Computed values

## FeCo₅Al₄ intermetallic (P4/mmm)
DFT-HSE06 results
calculated band gap: 0.00 eV

## Cs₂BeO₂ (cesium beryllium oxide) (C2/m), (0 1 0) slab, d_slab = 11.7 Å
HSEsol results
calculated band gap: 2.93 eV

## CaBi₂S₄ (calcium bismuth sulfide) (R-3m), isolated sheet, layer count 2
HISS results
calculated band gap: 2.32 eV

## Nb4WMo5 (P4/mmm), (110) surface, 4.5 Å film
DFT (LDA) results
calculated band gap: 0.00 eV

## V₄NiGa intermetallic (Cmmm), (0 1 0) slab, d_slab = 6.2 Å
HSE12 results
calculated band gap: 0.00 eV

## V₅Ru₆Zn intermetallic (Cmmm)
HISS results
calculated band gap: 0.00 eV

## CaY₂Au₃ intermetallic (P4/mmm), (1 0 1) slab, d_slab = 10.1 Å
WC results
calculated band gap: 0.00 eV

## Sb₂STe₂ (R-3m)
HSE06+D3 results
calculated band gap: 0.39 eV

## GaBAs₂(11-20) slab (P3m1), d_slab = 11.0 Å
PBEsol+D3(BJ) results
calculated band gap: 0.34 eV

## Ag4TeSeS4 (Cm)
DFT-HSE06 results
calculated band gap: 0.00 eV

## Nb8V2Mo (C2/m)
HSEsol results
calculated band gap: 0.00 eV

## Al₆PAs₅(0 1 0) slab (Cm), d_slab = 6.0 Å
DFT-HSE06 results
calculated band gap: 0.95 eV

## BaSrCdPBi(1 0 0) slab (Cmc2₁), d_slab = 4.6 Å
DFT-r2SCAN results
calculated band gap: 0.52 eV

## HfV₂P (hafnium vanadium phosphide) (Cmcm), (1 1 0) slab, d_slab = 12.6 Å
r2SCAN+D3(BJ)-ATM results
calculated band gap: 0.00 eV

## SrCuZnGe2 (P4/nmm), (100) surface, 6.4 Å film
DFT-HSE06 results
calculated band gap: 0.00 eV

## MgPt₂Ni intermetallic (I4/mmm), (1 0 0) slab, d_slab = 5.9 Å
DFT-HSE06 results
calculated band gap: 0.00 eV

## CoSeBr (C2/m), sheet, 3 layers
HISS results
calculated band gap: 2.32 eV

## FeCuO (iron copper oxide) (P4/nmm), isolated sheet, number of layers: 1
HISS results
remark: not the ground state
calculated band gap: 0.00 eV

## Pd₃Ni intermetallic (I4/mmm), (1 0 0) slab, d_slab = 7.6 Å
HSE03 results
calculated band gap: 0.00 eV

## AlB₅N₆ (C2)
HISS results
calculated band gap: 5.86 eV

## TiCoPt₂Al₂ intermetallic (Pm)
DFT-HSE06 results
calculated band gap: 0.00 eV

## SrInGaS₄ (strontium indium gallium sulfide) (I222)
DFT-HSE06 results
calculated band gap: 3.75 eV

## AgInSn intermetallic (F-43m), (1 1 0) slab, d_slab = 11.7 Å
DFT (LDA) results
calculated band gap: 0.00 eV

## CrIrCo₂ intermetallic (Cmcm), (1 1 0) slab, d_slab = 8.8 Å
DFT-PBEsol results
remark: doubtful
calculated band gap: 0.00 eV